Simulation summary

tetragonal MnAg2AuS4 [I-42m], (001) biaxial strain, ε = +1%
functional: DFT-LDA
net magnetization: 0.25 μB/atom

Co2Pt3Cu [P4/mmm]
functional: hybrid DFT (HSE06)
net magnetization: 0.91 μB/atom